Computed values

Crystal & Space group & Case & Functional & Remark & Result \\
\hline
Ho2CdGe2 & P4/mbm & - & r²SCAN & - & ρ_a(300 K) 43 micro-ohm cm; c-axis resistivity at 300 K 33 micro-ohm cm \\
PtSi3P2 & P1 & - & r²SCAN & signs depend on the cell's orientation & linear EO (Pockels) coefficient r63 -0.49 pm/V; linear EO (Pockels) coefficient r23 -0.28 pm/V; linear EO (Pockels) coefficient r32 0.25 pm/V; linear EO (Pockels) coefficient r11 -0.25 pm/V; linear EO (Pockels) coefficient r42 -0.24 pm/V; linear EO (Pockels) coefficient r22 0.18 pm/V \\
Sr₂Co(SeO₃)₃ & P1̄ & - & HSE & - & optical dielectric constant 3.13; refractive index n 1.77; birefringence 0.032; reflectance R (hν < E_g) 0.077; electronic polarizability 22.5 Å³ per formula unit \\
Ag₂Mn₃V₃O₁₂ & C2/c & - & r²SCAN+U and HSE06 & - & static dielectric constant 13 \\
spinel Cu₂GeO₄ & I4₁/amd & for T = 300 K & r²SCAN & - & median speed of heat-carrying phonons along the lowest-κ direction 1.8 km/s; τ_median of heat carriers along the axis of smallest κ 24 ps \\
YCrGeO₅ & Pbam & for T = 600 K & r²SCAN+U & - & median MFP of heat-carrying phonons 21 nm; median heat-carrier speed 3.7 km/s; thermal-conductivity-weighted median phonon lifetime 4.8 ps \\
Sr₃In(BO₃)₃ & R3̄ & for T = 300 K & r²SCAN & - & third-order force as a percentage of the second-order force for classical thermal displacements 13; % of heat-carrying phonon scattering from 4ph processes 11; coherences' conductivity κ_C as a percentage of total lattice thermal conductivity 24 \\
MgZnS2 & Pmn21 & electrons & r²SCAN+SOC & - & peak thermoelectric power factor per relaxation time at 900 K for a thermopower magnitude of 100 μV/K or more 10 ×10¹⁰ W/(m K² s) \\